Simulation summary

PdHf2O6 (Pca21) | r²SCAN | enthalpy of formation: -2.65 eV per atom
Li4CoFeS4 (Pc) | r²SCAN | magnetization M: 0.00 μB/atom
triclinic Ge3 N2 Zn3 (P1, #1) | the learned potential PET-MAD, at its own relaxed structure and not DFT's | MLIP-relaxed volume: 14.93 Å3/atom | formation energy from a machine learning potential at its own optimized geometries: -0.039 eV per atom | MLIP energy above competing phases (MLIP-relaxed structures): 134 meV atom⁻¹
monoclinic ordered CrSn0.5Ge0.5 (P21/m, #11) | r²SCAN | largest atom-resolved magnetic moment: 2.97 μ_B | saturation magnetisation μ_0M_s: 0.00 T | absolute spin polarisation at the Fermi level: 0.00 %
monoclinic O8 Ra3 Si2 Sr1 (C2/c, #15) | r²SCAN | enthalpy of formation: -3.18 eV per atom
rhombohedral Sr3YMoO6 (strontium yttrium molybdenum oxide) (R-3c, #167) | r²SCAN | volume per atom: 14.7 Å3/atom
monoclinic KV4O8(PO4)·4H2O (P2/c, #13) | r²SCAN+U | enthalpy of formation: -1.85 eV per atom
cubic intermetallic Fe7Ga4Al4 (P-43m, #215) | GGA-PBEsol | theoretical density: 7.09 g/cc | energy relative to competing phases: 67 meV atom⁻¹ | DOS at EF: 0.92 per eV per atom
CrRuTcO3F6 (P3c1) | r²SCAN+U | bulk modulus K: 50 GPa
tetragonal intermetallic TiAu4(121) surface (I4/m, #87) | r²SCAN | WF: 4.95 eV
triclinic Cu2FeAlO5 (copper iron aluminum oxide) (P-1, #2) | r²SCAN+U | theoretical density: 5.25 g/cc | energy relative to competing phases: 44 meV atom⁻¹
monoclinic LaYIrO5 (lanthanum yttrium iridium oxide) (C2/m, #12) | r²SCAN+rVV10 | theoretical density: 7.32 g/cc | energy relative to competing phases: 51 meV atom⁻¹ | cohesive energy (E_coh): 6.54 eV per atom | DOS at EF: 0.12 per eV per atom